Simulation summary

r2SCAN meta-GGA gives Zn7In6 (space group R-3m) a density of states at the Fermi level of 0.32 per eV per atom.

r²SCAN+rVV10 gives Cs3US4 (space group Cmmm) a net magnetization of 0.00 μB/atom.

HSE06 hybrid DFT gives Y3TaO7 (space group P-1) a calculated minimum direct band gap of 5.26 eV, a calculated SOC-corrected band gap of 5.19 eV and a calculated direct gap E_g,dir with spin-orbit coupling included of 5.19 eV.

r2SCAN meta-GGA gives Sr2RhIrZn6 (space group R-3m) a mean interband ε″ (800–2500 nm) of 20.

r2SCAN meta-GGA gives CaPd2Al3 (space group Cmcm) a Ca 3d PDOS at E_F (states/eV/Ca atom) of 0.39, a Pd 4d PDOS at E_F (states/eV/Pd atom) of 0.20 and an Al 3p PDOS at E_F (states/eV/Al atom) of 0.40.

r2SCAN meta-GGA gives Ba2Ag3In2 (space group Cmcm) a density of states at the Fermi level of 0.49 per eV per atom.

r2SCAN meta-GGA predicts that V6RhIr (space group Pm-3) has an average net Bader charge per V atom of 0.74 e, an average net Bader charge per Rh atom of -2.00 e and an average net Bader charge per Ir atom of -2.44 e.

r2SCAN meta-GGA predicts that Sr2Au3Ga4Sb (space group P-4m2) has a heat of formation of -0.59 eV atom⁻¹.

r2SCAN meta-GGA gives CaPd6Si4 (space group P-6m2) a wavelength of the reflectance dip of 560 nm and a reflectance at the dip of 44 %.

r²SCAN+U gives NiP3O9 (space group P-1) a net magnetization of 0.00 μB/atom.

r²SCAN+rVV10 shifted to the HSE06 gap gives SnAs2Te4 (space group R-3m) a refractive index extrapolated to infinite wavelength of 7.55, a high-frequency dielectric constant ε_∞ of 57.0, a refractive index n (λ = 589 nm) of 4.55, a Δn (long-wavelength limit) of 0.535, a birefringence at 589 nm of 0.422 and a direct absorption edge (α = 1 μm⁻¹) of 0.50 eV.

r²SCAN+rVV10 gives RbNaLaBr5 (space group C2/c) a m_e* (DOS) of 40 m_e, a conduction-band effective DOS at 300 K of 6.4e+21 per cm³, a splitting between the lowest and second-lowest conduction bands of 0.00 eV, a hole mass of 3.0 m_e, a valence band DOS mass of 4.5 m_e and an effective density of states in the valence band at 300 K of 2.4e+20 per cm³.

r2SCAN meta-GGA gives Zr5N2 (space group C2/c) a spectral reflectance R(λ) at 450 nm of 45 %, a spectral reflectance R(λ) at 550 nm of 47 %, a spectral reflectance R(λ) at 633 nm of 51 % and a spectral reflectance R(λ) at 650 nm of 51 %.

r2SCAN meta-GGA predicts that CrRuRhGa (space group F-43m) has a Ga 4s orbital occupancy per atom of 1.1, an E_F-referenced center of mass of the occupied Ga 4s partial DOS of -7.42 eV, a Ga 4p orbital occupancy per atom of 2.3 and an E_F-referenced center of mass of the occupied Ga 4p partial DOS of -4.06 eV.

r²SCAN + SOC gives C12H11Cl2HgNO3 (space group P-1) a valence-band spin splitting of 0.00 meV, a linear-in-k valence-band spin-splitting parameter of 0.00 eV Å, a conduction-band spin splitting of 0.00 meV and a conduction-band spin-splitting coefficient α of 0.00 eV Å.

r²SCAN+rVV10 predicts that GeTeSe (space group C2/m) (remark: elastically unstable) has an elastic stiffness C46 of 2.2 GPa.

r2SCAN meta-GGA predicts that Mn2S3 (space group R-3) has a relative change in magnetic moment per unit volumetric strain, (dM/M)/(dV/V) of 0.32 and a K of 48.2 GPa.

r²SCAN+rVV10 gives RbAgScBr6 (space group P312) a net magnetization of 0.11 μB/atom.

r2SCAN meta-GGA gives Cr2Pd6Au (space group Fmmm) a Cr 3d PDOS at E_F (states/eV/Cr atom) of 1.31, a Pd 4d PDOS at E_F (states/eV/Pd atom) of 0.77 and an Au 5d PDOS at E_F (states/eV/Au atom) of 0.25.

r²SCAN+rVV10 gives TaIrTe4 (space group Cm) a Te 5p orbital occupancy per atom of 4.1 and an E_F-referenced center of mass of the occupied Te 5p partial DOS of -3.52 eV.

r²SCAN+rVV10 predicts that K4Ta2S11 (space group P-1) has a m_e* (DOS) of 4.3 m_e, a conduction-band effective DOS at 300 K of 2.3e+20 per cm³, a splitting between the lowest and second-lowest conduction bands of 0.04 eV, a hole mass of 7.2 m_e, a valence band DOS mass of 6.7 m_e and an effective density of states in the valence band at 300 K of 4.3e+20 per cm³.

r²SCAN+rVV10 predicts that YVSe2S2 (space group P-1) has an electron effective mass along b of 1.1 m_e, a CB effective mass m_e* at 4° from the a* direction of 2.5 m_e and an electron effective mass m_e* at 3° from the (001) normal of 43 m_e.

r2SCAN meta-GGA predicts that Nb5Ru4Si4 (space group I4/m) has a Nb 4d PDOS at E_F (states/eV/Nb atom) of 0.57, a Ru 4d PDOS at E_F (states/eV/Ru atom) of 0.55 and a Si 3p PDOS at E_F (states/eV/Si atom) of 0.091.

r²SCAN+U predicts that BiNiSc2O6 (space group R3) has a bismuth electric field gradient (V_zz) of 7.97 ×10²¹ V/m², an asymmetry parameter η of the Bi EFG tensor of 0.00, an abs(C_Q) for Bi of 81.4 MHz, a max. NQR freq. (Bi) of 13.6 MHz, a nickel electric field gradient (V_zz) of 0.38 ×10²¹ V/m² and an asymmetry parameter η of the Ni EFG tensor of 0.00.

r2SCAN meta-GGA gives Pt5TlSi (space group P4/mmm) an unscreened intraband plasma energy of 4.61 eV, a minimum principal-axis bare plasma energy ħω_p,min of 4.00 eV, a −ε′/ε″ (633 nm) of 0.01, an α_s (opaque sample) of 38 %, a visible light transmission (VLT) through a 10 nm film of 17 % and a mean interband ε″ (800–2500 nm) of 37.

r2SCAN meta-GGA gives FePd6Au2 (space group C2/m) a bulk modulus B of 178 GPa.

r2SCAN meta-GGA gives Y2MgInC (space group P4/mmm) an ε_1 at 633 nm of 3.5 and an imaginary part of the relative permittivity at 633 nm of 13.

r²SCAN+rVV10 gives SrAg2SnSe2S2 (space group C2) an effective electron mass at 3° to the c direction of 0.20 m_e, an electron effective mass along b of 0.31 m_e and a CB effective mass m_e* at 3° from the a* direction of 0.45 m_e.

r2SCAN meta-GGA gives CeAu4Si2 (space group Cmmm) a Ce magnetic moment of 0.98 μ_B.

r2SCAN meta-GGA gives Mg2Rh5GeP2 (space group P4/mbm) an ε_1 at 633 nm of -0.68 and an imaginary part of the relative permittivity at 633 nm of 14.

r²SCAN+rVV10 shifted to the HSE06 gap gives Ca6Sn2NCl (space group Fm-3m) a refractive index extrapolated to infinite wavelength of 3.81, a high-frequency dielectric constant ε_∞ of 14.6, a refractive index n (λ = 589 nm) of 3.79, a direct absorption edge (α = 1 μm⁻¹) of 0.51 eV, a calculated absorption onset relative to the band gap of 0.01 eV and a direct absorption edge (α = 10 μm⁻¹) of 1.14 eV.

r2SCAN meta-GGA predicts that Y2ZrNiCu2Al3 (space group Amm2) has a Cu 3d orbital occupancy per atom of 9.6, an E_F-referenced center of mass of the occupied Cu 3d partial DOS of -3.44 eV, an Al 3p orbital occupancy per atom of 2.5 and an E_F-referenced center of mass of the occupied Al 3p partial DOS of -2.59 eV.